Simulation summary

At the DFT (r2SCAN) level, a neutral Pb-on-Ge antisite (site 4 of 5) in PbGe7 (Pmm2) (32-atom cell, Pb-rich) shows an E_form of 0.77 eV.
According to DFT-PBE, orthorhombic Zr₂Hf₄LuY (Pmm2) has a calculated bandgap of 0.00 eV.
At the DFT-PBE level, the tetragonal MnNaP(100) surface (P4/nmm) (3.8 Å slab) shows a net spin moment of 0.95 μ_B/atom.
At the DFT-PBE level, kesterite ZnAg₂SiSe₄ shows a lowest q = 0 optical phonon frequency ν_opt (minus sign if imaginary) of 25.44 1/cm.
At the DFT (r2SCAN) level, monoclinic Al₅Ni₃ (C2/m) shows a mean density of states in a window of roughly ±0.4 eV centred on E_F of 0.371 states/eV per atom.
According to DFT-PBEsol, trigonal GaAs (P3m1) has a length of lattice vector a of 4.011 Å and a cell parameter along the c axis of 6.602 Å.
According to r2SCAN+rVV10, Zn substituting for Ni in cubic Fe₄NiCo₃ (Im3̄m) (1 out of 4) has a mean density of states in a window of roughly ±0.4 eV centred on E_F of 0.622 states/eV per atom, a spin polarization near E_F of -57.32 %, a net spin magnetisation per cell of 72.73 μB and a largest atomic spin magnetic moment of 3.103 μB.
According to DFT-PBEsol, Al substituting for Si (next to 9 Si, 2 Ti and 3 Zr) in orthorhombic ordered Zr₀.₅Ti₀.₅Si₂ (F222) (1 out of 24) has a length of lattice vector a of 4.932 Å, a b-axis lattice constant of 8.426 Å, a cell parameter along the c axis of 8.768 Å, a mean dopant–neighbour distance over the 14 closest atoms of 2.896 Å and a per-atom volume change ΔV/V_0 of 0.691 %.
According to PET-MAD-S 1.6 (machine-learned potential), Sn substituting for Ta in Ta (Im-3m) (1 in 32) has a substitution energy E_sub of -0.17 eV.
At the PBE0@PBE level, the scheelite-type WPbO₄(001) surface (I4₁/a) (11.9 Å slab) shows a calculated bandgap of 4.96 eV. As measured, bulk WPbO4 (scheelite, I41/a) has a band gap of 3.9 eV.
According to hybrid DFT (HSE06), In4GaAs5 (Cm) has a calculated bandgap of 0.34 eV. In experiments on Ga0.2In0.8As (alloy, F-43m), the band gap is 0.51 eV (film, 300 K, direct; epitaxial single crystal on (100) GaAs, n = 1e17-1e18 cm-3, electroreflectance).
At the rev-vdW-DF2 level, a sheet of orthorhombic PbSiCSn (Pmm2) (3 layers thick) shows a mean NN distance of 2.215 Å, a thickness d from the bottommost to the topmost atom of 21.81 Å and an average interlayer distance d of 8.502 Å.
According to DFT-PBEsol, the orthorhombic PbCsBr₃(010) surface (Pnma) (4.5 Å slab) has an electron affinity of 2.54 eV.
At the rev-vdW-DF2 level, the trigonal InAg₃(101̄0) surface (P3̄m1) (10.4 Å slab) shows a mean density of states in a window of roughly ±0.2 eV centred on E_F of 0.309 states/eV per atom.
According to HSE06+D3(BJ), the cubic Cs₂GeI₆(111) surface (Fm3̄m) (19.6 Å slab) has an electron affinity of 5.84 eV.
At the DFT-PBE level, As substituting for Si (6-fold site) in NbReSi (P31m) (1 in 9) shows a length of lattice vector a of 6.780 Å, a cell parameter along the c axis of 3.444 Å, a mean dopant–neighbour distance over the 6 closest atoms of 2.588 Å and a per-atom volume change ΔV/V_0 of 1.370 %.
According to optB88-vdW, the (001) surface of Ru2Rh (Cmcm) (4.3 Å film) has a work function of 5.30 eV.
At the r2SCAN+D3(BJ) level, the hexagonal CuLiS(112̄0) surface (P6₃/mmc) (7.8 Å slab) shows an ionization energy of 5.61 eV.
At the DFT-PBEsol level, the (11-20) surface of InAlSb2 (P3m1) (8.9 Å film) shows a calculated bandgap of 0.98 eV.
According to DFT-PBEsol, a neutral O vacancy (next to 2 Ta) in tetragonal ordered KTa₀.₅Nb₀.₅O₃ (P4/mmm) (simulation box of 30 atoms) (remark: doubtful: the moment doesn't fit the electron count, so bands are partly filled on this k-mesh) has a net spin magnetisation per cell of 0.761 μB and a largest atomic spin magnetic moment of 0.078 μB.
According to DFT-PBE, Ga3Al3As2PSb3 (P31m) has an atomic volume of 26.1 Å3/atom.
According to PBE+D4, the trigonal AlGa₂As₃(112̄0) surface (P3m1) (6.1 Å slab) has an ionization energy of 5.00 eV.
At the DFT (r2SCAN) level, rhombohedral TaCu₃Se₃S (R3m) shows an atomic volume of 22.2 Å3/atom.
At the DFT (LDA) level, Sb substituting for Se in hexagonal ordered AlTe₀.₅Se₀.₅ (P6₃mc) (1 out of 8) (remark: doubtful: the moment doesn't fit the electron count, so bands are partly filled on this k-mesh) shows a calculated widest gap in the density of states around E_F of 0.462 eV and a calculated energy gap between occupied and unoccupied states of 0.000 eV.
According to DFT-PBE, a (110) film of InN (roughly 11 angstroms thick) has an electron affinity of 4.78 eV.
At the PBEsol+D3(BJ) level, a neutral O vacancy in tetragonal CaO (I4/mmm) (O-rich chemical potentials, 32 atoms per supercell, biaxial ε_∥ = +3% in (001)) (remark: doubtful: it includes the strain energy of another functional's geometry) shows an E_form of 6.74 eV.
According to DFT-PBE, the monoclinic MgSb₂(010) surface (P2₁/m) (4.0 Å slab) (remark: doubtful: it includes the strain energy of another functional's geometry) has a specific surface energy of 0.36 J/m².
According to PBEsol+D3, a sheet of orthorhombic Sb₂Se₃ (2 layers thick) has an electron affinity of 4.18 eV. In the lab, Sb2Se3 (Pnma) shows an electron affinity of 4.15 eV.
At the DFT (LDA) level, Al3GaP4 (P-43m) shows an atomic volume of 19.9 Å3/atom.
According to DFT-PBE, hexagonal ZrSiC₂ (P6₃mc) has an electron band mass of 0.47 m0.
According to WC, the (11-20) surface of Zn5SeTe4 (R3m) (6.4 Å film) (remark: doubtful: it includes the strain energy of another functional's geometry) has a specific surface energy of 0.38 J/m².
According to DFT (r2SCAN), Pt substituting for Co in tetragonal NiCoFe (I4mm) (1 out of 9) has a mean density of states in a window of roughly ±0.4 eV centred on E_F of 0.778 states/eV per atom, a spin polarization near E_F of -66.31 %, a net spin magnetisation per cell of 46.83 μB and a largest atomic spin magnetic moment of 2.928 μB.